Simulation summary

We ran RPBE on r2SCAN geometries on vacancy-assisted ruthenium migration in AlMo3 (Pm-3n) (substitutional on the Mo site, paired with V_Mo) (remark: the same calculation in r2SCAN missed its lab check; an upper bound) and found that its activation energy of diffusion at a fixed vacancy concentration is 2.81 eV.
When one rhenium atom on an unsupported 1T-PtSe2 monolayer with two selenium vacancies, one on each side, at the closest possible distance is calculated with rev-vdW-DF2 on r2SCAN+rVV10 geometries (remark: not checked against measurements; may not be converged; a trap on the path costs more to leave), the barrier to pass through the sheet from where it lands is 0.67 eV.
We ran DFT (r2SCAN) on substitutional iridium on the boron site in Al7BN8 (Cm) (ordered alloy) (remark: this charge state isn't settled) and found that its Bader charge of the Ir atom (defect charge -1) is 0.54 e and its Bader charge of the Ir atom (defect charge -2) is 0.02 e.
We ran rev-vdW-DF2 on a bilayer of GaSe-type Ga2SSe (S-Ga-Ga-Se from the bottom) on SnS2 in AbC BaaB stacking (stacking listed bottom to top, anions in uppercase, layers strained to a common in-plane lattice constant) (remark: not checked against measurements; sensitive to the choice of valence shells) and found that its energy relative to AbC AccA stacking is 1.48 meV per unit cell and its interlayer spacing between the facing atomic planes is 3.034 Å.
We ran hybrid DFT (HSE06) on a regular Si-Si bond with added H and OH near the interface of Si4O5N2 on Si(001) (a-Si4O5N2 side of interface 2, d = 0.1 Å) (remark: one site in one model; a lower state of another sort isn't counted; a lower structure may be missing; its depth differs with its charge; not checked against measurements) and found that its passivation reaction energy (negative if exothermic) exchanging atoms with H2 molecules and O2 molecules (Fermi level at mid-gap of Si) is -2.73 eV and its passivation reaction energy (negative if exothermic) from H2O (Fermi level at mid-gap of Si) is -0.11 eV.
We ran ωB97M-V//ωB97X-D3(BJ) on the gas-phase dissociation CrO2H(NMe2)⁻ → CrO2H⁻ + NMe2 (remark: not checked against measurements; unsure, as CCSD(T) disagrees; the double hybrid and the other functionals disagree) and found that its dissociation energy at 0 K is 2.11 eV.
We ran G0W0@ωB97X-D3(BJ)//ωB97X-D3(BJ) on gaseous Te(NEtMe)2 (name: bis(ethylmethylamido)tellurium) (remark: not checked against measurements) and found that its binding energy of occupied level 14 (counted from the highest, with levels of like energy grouped) is 15.7 eV, its binding energy of occupied level 15 (counted from the highest, with levels of like energy grouped) is 16.2 eV, its binding energy of occupied level 16 (counted from the highest, with levels of like energy grouped) is 18.0 eV, its binding energy of occupied level 17 (counted from the highest, with levels of like energy grouped) is 19.3 eV, its binding energy of occupied level 18 (counted from the highest, with levels of like energy grouped) is 20.5 eV and its binding energy of occupied level 19 (counted from the highest, with levels of like energy grouped) is 21.6 eV.
We ran LAK on r2SCAN geometries on an O atom (bonded to 4 Zn; 3.66 Å from the defect) at an O vacancy holding two H (charge +2; as one H on metal and a hydroxyl; the missing O was bonded to 1 In and 3 Zn; nearest metals In at 1.9 Å, Zn at 2.2 Å, Zn at 2.2 Å, Zn at 2.3 Å and In at 3.3 Å) in amorphous In-Zn oxide (In:Zn = 1:3) (remark: such values missed their lab check; a learned potential made the glass) and found that its quadrupole coupling C_Q of ¹⁷O is 1.44 MHz.
When interstitial ruthenium diffusion in trimolybdenum silicide (Pm-3n) is calculated with PBEsol on r2SCAN geometries (remark: not checked against measurements), the migration barrier (in all three dimensions) is 1.57 eV and the solution energy at the highest saddle (against bulk Ru) is 7.58 eV.
When the reaction HfCl4 → HfCl3* + Cl* (dissociative adsorption) on Ta(110) clean surface (1.23 nm² slab cell) is calculated with r2SCAN+rVV10 (remark: this method missed its lab check on barriers; a lower path may exist; no saddle was found; the barrier from the intact adsorbed state is unknown), the activation barrier (from the start of the path) is 0.00 eV.
We ran PBEsol on rescaled r2SCAN geometries on a suspended 0.45 nm diameter [111]-oriented nanowire of triniobium aluminide (Pm-3n) (longitudinal transport at 300 K, one 8-atom Al2Nb6 unit per period) (remark: not checked against measurements; partly reconstructed from the ideal cut; functionals differ widely on its moments) and found that its ballistic conductance is 1.00 G₀, its ballistic conductance per cross-sectional area is 0.504 ×10¹⁵ S/m², its ratio to the bulk's ballistic conductance per area is 0.502, its ratio to the bulk's conductivity (at the same constant relaxation time) is 0.518 and its share of the ballistic conductance in the majority spin channel is 50 %.
When Ar trapped at a vacancy of N in ZrN (Fm-3m) (Ar next to 6 Zr and 12 N) is calculated with r2SCAN+rVV10 on rescaled r2SCAN geometries (remark: not checked against measurements; the small cell strains the interstitial, raising its energy), the binding energy of interstitial Ar to the vacancy (positive if they attract, without zero-point energy) is 4.44 eV and the binding energy of interstitial Ar to the vacancy (positive if they attract, with zero-point energy from r2SCAN) is 4.45 eV.
We ran HSE06 ΔSCF on r2SCAN+rVV10 geometries on a C atom (in C2H6In; bonded to 3 H and In; C-In 2.15 Å) of the adsorbed product of the step O-H* + InMe3 → O-InMe2* + CH4 on amorphous Al2O3 with 7.2 OH per nm² (coverage 0.90 per nm²) (remark: its lab check passed, but had no case like this; one small patch, and a learned potential made the glass; the surface is metastable, as it has a lower form; the product may have lower forms) and found that its core-level C 1s binding energy (from the vacuum level of the adsorbate-free surface, calibrated to one measured line) is 289.57 eV.
We ran DD-PBE0 on HSE06 geometries on substitutional silver on the silicon site in 4H-carborundum (4H polytype, charge -1, spin 1, on the hexagonal site of Si, about C3v symmetry, nucleus: C with 4 Si at 1.87 to 1.89 Å, 2.91 Å from the atom with the most spin, mean of 6 alike) and found that its isotropic ¹³C hyperfine coupling a is 6.97 MHz, its axial ¹³C hyperfine coupling b (A∥ = a + 2b) is 2.24 MHz and its net spin on the atom (in its Voronoi cell) is 0.040 electrons.
When the gas-phase dissociative ionization e⁻ + Mo(vtms)(CO)5 → Mo(CO)5 + SiMe3(vinyl)⁺ + 2 e⁻ (vtms: vinyltrimethylsilane) is calculated with PBE0-D3(BJ)//ωB97X-D3(BJ) (remark: not checked against measurements), the thermochemical threshold energy at 0 K is 10.15 eV.
We ran r2SCAN+rVV10 on the reaction S(g) → S(surface) on initially bare Rh(111), after adsorbing 1.3 S per nm² (0.75 nm² cell) (remark: this method missed its lab check; r2SCAN+rVV10's magnetism here may be an artefact) and found that its mean reaction energy (from zero up to this coverage) is -5.75 eV.
We ran DFT (r2SCAN) on ZnTe (space group F-43m) doped with Sb to 1.1×10²¹ cm⁻³ (6.25% substitution of Te) (neutral dopants in a periodic supercell, lattice constants fixed at the undoped r2SCAN+rVV10 values, without SOC) (remark: not checked against measurements) and found that its spectral weight kept by the unfolded band (at the Fermi surface) is 67 %, its share of the band on Sb (at the Fermi surface) is 20 % and its share of the band on the replaced atom before doping (at the Fermi surface) is 5.2 %.
When an O atom (bonded to H and P; donating an H bond to F) of intact adsorbed BuPO3H2 on amorphous SiO2 surface at a coverage of 4.1 F atoms per nm² (surface coverage 0.69 nm⁻²) is calculated with r2SCAN on r2SCAN+rVV10 geometries (remark: one small patch, and a learned potential made the glass; the surface is metastable, as it has a lower form), the Bader charge of O (ground state) is -1.43 e, the Bader charge of O (with the core hole, counting its charge) is -0.99 e and the adsorbate's gain of Bader electrons with the core hole (which overstates the charge transfer) is 0.10.
We ran ωB97M-V/SMD//B3LYP-D4 with no outer waters and a literature proton hydration energy on [Sn(C2H4NO2)(OH)3(H2O)] = [Sn(C2H4NO2)(OH)4]⁻ + H⁺ in aqueous solution (ligand, in any protonation state: glycinate) (remark: this method missed its lab check; the method's mean absolute error on like measurements is 4.1 log units) and found that its pKa at 25 °C is 3.5 and its standard Gibbs energy of reaction at 25 °C is 20.0 kJ/mol.
When an O atom (bonded to 2 Ga and 1 Zn; 3.24 Å from the defect) at an O vacancy with one H 4.0 Å away (charge -1; as H on metal; the missing O was bonded to 2 In and 1 Ga; the metals nearest to the vacant site are Zn at 1.7 Å, In at 2.0 Å, In at 2.5 Å, Zn at 3.0 Å and Ga at 3.5 Å) in a-InGaZnO4 obtained at a quenching rate of 270 K ps⁻¹ is calculated with LAK on r2SCAN geometries (remark: such values missed their lab check; a learned potential made the glass; it may ionize in a larger cell; metals trap two of the electrons, and in HSE06 such forms are almost never as stable as charge +1), the quadrupole coupling C_Q of ¹⁷O is 5.06 MHz.
When a defect pair of interstitial hydrogen and substitutional lanthanum on the zirconium site in zircon-type ZrSiO4 (q = +1, S = 1/2, approximately C1 symmetry) is calculated with hybrid DFT (HSE06) (remark: this charge is never the stable one), the net spin on all the H atoms is 0.00 electrons, the net spin on all the La atoms is 0.01 electrons, the net spin on all the O atoms is 1.03 electrons, the net spin on all the Si atoms is -0.01 electrons and the net spin on all the Zr atoms is -0.02 electrons.
When an O atom (bonded to 4 In; 3.98 Å from the defect) at interstitial H (charge -1; as a hydroxyl; nearest metals Ga at 2.3 Å, Ga at 2.6 Å, In at 2.6 Å, In at 2.9 Å and Ga at 3.1 Å) in amorphous In-Ga oxide (In:Ga = 1:1) is calculated with DFT (r2SCAN) (remark: such values missed their lab check; a learned potential made the glass; metals trap two of the electrons, and in HSE06 such forms are almost never as stable as charge +1; includes a lasting rearrangement of the glass; the sign means little, as η is near 1), the quadrupole coupling C_Q of ¹⁷O is -1.61 MHz and the field-gradient asymmetry η is 0.91.
When a single Ge interstitial in amorphous sp² BN (charge state q = +1, electron chemical potential at midgap, average over the cells' most stable sites) is calculated with DD-PBE0 on r2SCAN geometries (remark: not checked against measurements; the glass is a bond-switching model; the guest binds to a flaw of the glass in some cells; the glass settled further in some cells), the solution energy (against a free Ge atom) is -3.14 eV.
When Co diffusion along the Cu Σ5(001) twist GB (fcc) is calculated with DFT (r2SCAN) (remark: this method missed its lab check), the energy of the substitutional Co above the most stable state of Co there is 0.00 eV, the energy of the pair of substitutional Co and a vacancy on Cu sites above the most stable state of Co there is 0.66 eV and the energy of the Co interstitial or interstitialcy above the most stable state of Co there is 0.75 eV.
When the product complex of the gas-phase ligand exchange PtH(CH3)(cod) + BH3 → PtH2(cod) + BH2CH3 (singlet; cod: 1,5-cyclooctadiene) is calculated with PW6B95-D3(BJ)//ωB97X-D3(BJ) (remark: not checked against measurements), the enthalpy at 298 K relative to the separated reactants is -146.1 kJ/mol.
We ran PBEsol on HSE06 geometries on a defect pair of substitutional magnesium on the silicon site and substitutional carbon on the silicon site in β-trisilicon tetranitride (q = -1, S = 1/2, approximately C1 symmetry) and found that its net spin on all the C atoms is 0.00 electrons, its net spin on all the Mg atoms is 0.00 electrons, its net spin on all the N atoms is 0.96 electrons and its net spin on all the Si atoms is 0.04 electrons.
When one NH3 molecule in amorphous Si44O66 (SiOₓ, x = 1.5) (lowest-energy interstitial site of one cell, centre 2.84 Å from the nearest pristine host atom, shortest contact with the host H···O 2.22 Å, static configuration) is calculated with r2SCAN+rVV10 (remark: the glass is a bond-switching model), the Bader charge of the molecule is 0.05 e, the longest bond length in the molecule is 1.020 Å, the largest displacement of an atom of the glass is 0.13 Å and the strain energy of the glass is 0.07 eV.
We ran RPBE on rescaled r2SCAN geometries on cleavage on the (110) plane of VC (Fm-3m) (with a stepped cut in a cell of 4.14 × 5.86 Å) (remark: not checked against measurements; the slab has begun to turn into another phase) and found that its relaxed work of separation (both faces together, for the lowest structure found in r2SCAN) is 3.57 J/m².
We ran r2SCAN ΔSCF on r2SCAN+rVV10 geometries on a surface Hf atom (bonded to 5 F and 2 O, and to O of the adsorbate; 1.0 Å below the adsorbate-free surface's top heavy atom) beside intact adsorbed SiMe3(OMe) on fluorinated monoclinic HfO2(-111) surface (18.3 F/nm²) (surface coverage 0.76 nm⁻²) (remark: its lab check passed, but had no case like this; the surface is metastable, as it has a lower form; a bond of the surface opens; less sure, as electrons probably drifted into a level that the hole pulls down; less sure for a transition metal in a compound) and found that its core-level Hf 4f7/2 binding-energy shift (relative to the substrate's own line) is 2.02 eV and its final-state (screening) part of the Hf 4f7/2 shift (relative to the substrate's own line) is 0.35 eV.
When an O atom (bonded to 4 In at 2.13 to 2.40 Å) (the lower in coupling of 2 such) in amorphous InZnO_x (In/Zn = 5/1) (quenched structure 5, no defects) is calculated with HSE06 on r2SCAN geometries (remark: such values missed their lab check; a learned potential made the glass), the quadrupole coupling C_Q of ¹⁷O is 2.26 MHz.
When an Ir atom dissolved interstitially in amorphous GeO2 (charge state q = +1, electron chemical potential at midgap, average over the cells' most stable sites) is calculated with DFT (r2SCAN) (remark: not checked against measurements; a learned potential made the glass), the solution energy (against bulk Ir) is 2.77 eV and the solution energy (against a free Ir atom) is -4.34 eV.
We ran B3LYP-D4/C-PCM on the fourth intermediate in the aqueous cleavage of the Si-O bond of Si(NH2)3-OSiH3 (a cluster model of silicon oxynitride) by H2PO4⁻ (3 further explicit waters, etchant at 1 mol/L, associative path; at this point: adduct) and found that its Si-O distance (bond to the leaving group) is 1.739 Å.